Computed values

Cs2NiPu3O12 (cesium nickel plutonium oxide) in R-3m
functional: r2SCAN
calculated least direct gap: 0.78 eV
calculated band gap with spin-orbit coupling: 0.60 eV

CdTcCl6 (cadmium technetium chloride) in P-31m
functional: HSE06
calculated least direct gap: 2.99 eV